First-principles data

* Ti₃ZrSe₆Te₂ in Pm, no. 6: DFT (LDA) calculated band gap Eg 0.00 eV
* BP in P-6m2: DFT-PBEsol density of electronic states g(E) within roughly 0.2 eV on either side of the Fermi level 0.310 states/eV per atom, average Fermi velocity 14.26 10⁵ m/s, ΔE relative to the ZB phase 1222 meV/atom
* AlAs, +0.75% biaxial strain in the (001) plane: GW (G0W0 from LDA) calculated band gap Eg 1.82 eV; vs measured: unstrained AlAs (zinc blende, F-43m): band gap 2.2 eV (300 K)
* Al₃FeCo₂Ni₂ in I4mm, no. 107, +0.8% uniaxial strain along [100]: DFT-PBE net spin moment 0.64 μ_B/atom
* Ga4Se3Te3 in Cm: DFT (LDA) mean atomic volume 24.2 Å³ per atom
* PtCu₃Sn₄ in P2/m, no. 10: DFT-PBE K0 87 GPa
* Ba₂ZrVS₆ in P-3m1, no. 164, -1.5% biaxial strain in the (11-20) plane: DFT-PBE mean atomic volume 23.6 Å³ per atom
* Mg₂SSe in P3m1, no. 156: HSE06@PBE calculated Eg (direct) 3.678 eV
* CaPdCoAs2 in P-4m2: DFT-PBE formation energy from the elements -0.56 eV/atom
* AlNbO₄ in I4₁/a, no. 88: DFT-PBE calculated band gap Eg 2.93 eV
* PtCd₃Se₃Te in P4/mmm, no. 123: DFT-PBEsol mean atomic volume 21.9 Å³ per atom
* MgZnGe₂Sb₄ in I-4, no. 82: MACE-MPA-0 (machine-learned potential) formation energy from the elements -0.01 eV/atom
* In4Se3S in P3m1: PBE+D3(BJ) mean atomic volume 28.7 Å³ per atom
* In3PAsSb in P3m1: DFT (LDA) (remark: without LO-TO splitting) highest optical phonon frequency at Γ 298 1/cm
* SiGe3 in P3m1, +3% biaxial strain in the (0001) plane, other dimensions held: GFN1-xTB (tight binding) strain energy 20.98 meV/atom, average in-plane stress (tensile positive) 4.273 GPa
* HfNb₂O₆ in C222, no. 21: DFT-PBE formation energy from the elements -2.57 eV/atom